First-principles data

compound	symmetry	system	functional	specific surface energy [J m-2]
Cr₃Ti₂Si(10-10)	#194	no spin	r2SCAN meta-GGA	2.93